Simulation summary

compound, system, functional, electronic DOS in a window of about ±0.2 eV centered on the Fermi energy [states/eV per atom]
B19 MgCd(110), 4.1 Å film, r²SCAN, 0.471